DFT results

| Formula | Space group | System | Method | Remark | Result |
|---|---|---|---|---|---|
| RbTmO2 | R-3m | - | HSE06 hybrid DFT | - | density of electronic states g(E) within roughly 0.2 eV on either side of the Fermi level 0.785 states/eV per atom; spin polarization near the Fermi level -100 %; largest atomic spin magnetic moment 1.946 Bohr magnetons |
| Sc3S2 | R-3m | biaxial ε∥ = -4.5%, (10-10) plane | DFT (PBEsol) | - | density of electronic states g(E) within roughly 0.2 eV on either side of the Fermi level 0.832 states/eV per atom; strain energy Es 40.95 meV per atom; average in-plane normal stress (+ tensile, − compressive) -7.539 GPa |
| Hf4Nb4Mo | I4/mmm | - | optPBE-vdW | - | density of electronic states g(E) within roughly 0.2 eV on either side of the Fermi level 1.482 states/eV per atom |
| PdNi5 | C2/m | fixed FeNi5 cell | r2SCAN meta-GGA | - | density of electronic states g(E) within roughly 0.2 eV on either side of the Fermi level 1.206 states/eV per atom; spin polarization near the Fermi level -77.87 %; largest atomic spin magnetic moment 0.744 Bohr magnetons |
| Zr3NbAl2C2 | P3m1 | biaxial ε∥ = +1%, (0001) plane | HSE06 hybrid DFT | - | density of electronic states g(E) within roughly 0.2 eV on either side of the Fermi level 0.236 states/eV per atom |
| HfPd2In | P4/mmm | +1.5% [100] uniaxial strain | MS-PBEl | - | density of electronic states g(E) within roughly 0.2 eV on either side of the Fermi level 0.475 states/eV per atom; average electron speed at the Fermi level 4.399 10⁵ m/s; strain energy Es 0.944 meV per atom; uniaxial stress (tension positive) 0.961 GPa |
| TiRu3 | Pm-3m | - | HSE06 hybrid DFT | - | density of electronic states g(E) within roughly 0.2 eV on either side of the Fermi level 0.860 states/eV per atom; average electron speed at the Fermi level 5.873 10⁵ m/s; E_VRH 336.3 GPa; C11 403.9 GPa; C12 221.8 GPa; C44 163.3 GPa |
| In3SiN | Cmcm | - | r2SCAN meta-GGA | - | density of electronic states g(E) within roughly 0.2 eV on either side of the Fermi level 0.374 states/eV per atom |
| half-Heusler MgCuSb | - | +3% biaxial strain in (001), no Poisson relaxation | LAK | - | density of electronic states g(E) within roughly 0.2 eV on either side of the Fermi level 0.138 states/eV per atom; strain energy Es 14.57 meV per atom; average in-plane normal stress (+ tensile, − compressive) 3.843 GPa |
| YSn3 | Cmcm | at 2 GPa | HISS | - | density of electronic states g(E) within roughly 0.2 eV on either side of the Fermi level 0.295 states/eV per atom |
| Ir3Co2 | Cmmm | - | AM05 | - | density of electronic states g(E) within roughly 0.2 eV on either side of the Fermi level 1.184 states/eV per atom; spin polarization near the Fermi level -3.91 %; largest atomic spin magnetic moment 1.515 Bohr magnetons |
| FePt6Zn | P4/mmm | - | WC | - | density of electronic states g(E) within roughly 0.2 eV on either side of the Fermi level 0.806 states/eV per atom; spin polarization near the Fermi level 2.98 %; largest atomic spin magnetic moment 3.093 Bohr magnetons; μ_orb of the most magnetic element 0.043 Bohr magnetons |
| PdIr3GeSi3 | R3 | - | DFT (PBEsol) | - | density of electronic states g(E) within roughly 0.2 eV on either side of the Fermi level 0.322 states/eV per atom |
| Hf3CoNi2Si3 | P3m1 | +4.5% uniaxial strain along [0001] | TPSS | - | density of electronic states g(E) within roughly 0.2 eV on either side of the Fermi level 0.668 states/eV per atom |
| Ca2TaO4 | I4/mmm | - | DFT-LDA | - | density of electronic states g(E) within roughly 0.2 eV on either side of the Fermi level 0.315 states/eV per atom |
| Ni2Ag3 | I4/mmm | - | MVS | - | density of electronic states g(E) within roughly 0.2 eV on either side of the Fermi level 0.799 states/eV per atom; spin polarization near the Fermi level -67.18 %; largest atomic spin magnetic moment 0.679 Bohr magnetons |
| Fe7Mn3 | P3m1 | sheared by +6.75% between the [0001] and [11-20] axes | DFT (PBEsol) | - | density of electronic states g(E) within roughly 0.2 eV on either side of the Fermi level 1.261 states/eV per atom; strain energy Es 24.77 meV per atom; shear stress component 11.48 GPa |
| Cd4SSe2Te | P4/mmm | at 1.5 GPa | LAK | - | density of electronic states g(E) within roughly 0.2 eV on either side of the Fermi level 0.069 states/eV per atom |
| Ni3AgCuGa3 | Pmm2 | biaxial ε∥ = -1.5%, (100) plane | DFT (PBEsol) | - | density of electronic states g(E) within roughly 0.2 eV on either side of the Fermi level 0.477 states/eV per atom; strain energy Es 3.625 meV per atom; average in-plane normal stress (+ tensile, − compressive) -2.989 GPa |
| Na4SnP2 | R-3m | - | HSE06 hybrid DFT | - | density of electronic states g(E) within roughly 0.2 eV on either side of the Fermi level 0.299 states/eV per atom |
| Cr2PdB2 | Immm | - | vdW-DF-cx | not the ground state; doubtful | density of electronic states g(E) within roughly 0.2 eV on either side of the Fermi level 0.660 states/eV per atom |
| ZrMo5 | Cmmm | - | r2SCAN meta-GGA | - | density of electronic states g(E) within roughly 0.2 eV on either side of the Fermi level 0.466 states/eV per atom; Voigt–Reuss–Hill shear modulus 99.82 GPa; E_VRH 261.6 GPa; ν_VRH 0.311; longitudinal wave velocity of the polycrystalline aggregate 6.149 km/s; polycrystalline shear wave velocity 3.223 km/s |
| V2MoTiN4 | P-6m2 | on the lattice of V2MoCrN4 | DFT-LDA | - | density of electronic states g(E) within roughly 0.2 eV on either side of the Fermi level 0.538 states/eV per atom |
| SrPd3Cu2 | P6/mmm | - | LDA+SOC | - | density of electronic states g(E) within roughly 0.2 eV on either side of the Fermi level 0.469 states/eV per atom |